Computed values

formula	case	functional	remark	bond distance R(Zn–O) [Å]	shortest Zn–F bond [Å]	length of the longest zinc–fluorine bond [Å]	minimum Zn–F bond distance to the adsorbed species [Å]	longest Zn–F bond length to the adsorbate [Å]
fluorinated wurtzite ZnO(10-10), with 11.9 F per nm²	surface Zn atom (bonded to O and 2 F, and to 2 F of the adsorbate; 2.7 Å below the adsorbate-free surface's top heavy atom) beside reacted WF6 (split into F5W (on O and Zn) and F (on Zn)), coverage 0.75 per nm²	r2SCAN+rVV10	the surface is metastable, as it has a lower form; other products may be lower	1.94	1.96	2.00	1.97	2.11